Simulation summary

[PBEsol on HSE06 geometries] diamond cubic Si (Fd-3m), interstitial vanadium (V, which isn't a vacancy), charge +1, spin 2, about D2d symmetry, nucleus: Si with 4 Si at 2.35 to 2.36 Å, 6.1 Å from the atom with the most spin, mean of 8 alike (remark: the ground state is unsure; not a gapped ground state in this method): Voronoi atomic spin population ρ = 0.009 electrons
[r²SCAN on HSE06 geometries] 4H-carborundum, V_C–Mg_Si center, 4H polytype, charge +1, spin 1/2, on the hexagonal site of Si and the quasi-cubic site of C, about C1 symmetry, nucleus: C with 3 Si at 1.85 to 1.86 Å and 1 Mg at 2.21 Å, with the most spin: Voronoi atomic spin population ρ = 0.493 electrons
[HSE] monoclinic hafnium(IV) oxide (P2_1/c), H_i–Si_Hf center, charge 0, spin 1/2, about C1 symmetry, nucleus: Hf with 7 O at 2.04 to 2.24 Å, 3.37 Å from the atom with the most spin (remark: this charge is never the stable one): Voronoi atomic spin population ρ = 0.006 electrons, integrated d spin density inside the atomic PAW sphere = 0.006 electrons